We ran GGA-PBEsol on Ni2Pt2GeSi3 (space group Pm) (2 + 2 superlattice) and found that its Ni–neighbour distance averaged over the 10 closest atoms is 2.533 Å and its Pt–neighbour distance averaged over the 10 closest atoms is 2.649 Å.

When Mo1 S2 Se1 Te1 W1 (space group P3m1) (1/1 superlattice) is calculated with DFT-LDA, the hole eff. mass (directional harmonic avg.) is 0.859 mₑ.

We ran DFT-LDA on a two-dimensional (2D) nanosheet of In2 Te3 (bilayer, parallel stacking, Te over In) and found that its D(E) averaged from about 0.2 eV below to about 0.2 eV above E_F is 0.553 states/eV per atom.

When a sheet of InGaSeTe is calculated with r2SCAN+rVV10 (remark: doubtful), the valence band maximum below the vacuum level is 5.68 eV.

We ran DFT-LDA on Ag (space group Fm3̄m) (remark: doubtful) and found that its D(E) averaged from about 0.4 eV below to about 0.4 eV above E_F is 0.262 states/eV per atom.

When a two-dimensional (2D) nanosheet of Bi1 Sb1 Se1 Te2 (bilayer, parallel stacking, Te over Se) is calculated with PBE+D3(BJ) (remark: doubtful), the valence band maximum below the vacuum level is 4.87 eV.

We ran GGA-PBE on As4 Cd1 Ge2 Mg1 (space group P222₁) (2/2 superlattice) and found that its cell volume per atom is 25.9 Å³/atom.

When O6 Sn1 Sr2 Ti1 (space group P4/mmm) is calculated with GGA-PBEsol, the ΔH_f is -2.75 eV/atom.

When KLaRu2O6 (space group P4/mmm) is calculated with GGA-PBEsol, the cell volume per atom is 11.9 Å³/atom.

When a two-dimensional (2D) nanosheet of Cl2 Pb1 is calculated with GGA-PBEsol, the calculated lowest direct bandgap is 3.569 eV.

We ran GGA-PBE on Ge4 Ni1 Pd1 Pt2 (space group Pm) (1/1 superlattice) and found that its mass density is 10.95 g/cm^3, its ⟨d_NN⟩ is 2.470 Å, its lattice parameter along the a axis is 5.705 Å, its unit-cell parameter b is 3.655 Å, its cell parameter along the c axis is 6.153 Å and its conventional-cell β is 90.18 degrees.

We ran DFT-LDA on rutile VO2 (space group P42/mnm) and found that its D(E) averaged from about 0.4 eV below to about 0.4 eV above E_F is 0.569 states/eV per atom, its electron spin polarization in an energy window around E_F is 61.41 % and its largest on-site spin moment is 0.769 μB.